DFT results

α-FeSi2 on AlN(10-10) was studied in r2SCAN with HSE06 band edges (remark: this method failed its lab check), where its electron barrier equals 2.21 eV and its hole barrier equals 3.40 eV.
SiZnO3/InGaAs2 was studied in r2SCAN with hybrid band edges (remark: a learned potential made the glass; this method failed its lab check), where its electron barrier equals 2.108 eV and its hole barrier equals 3.777 eV.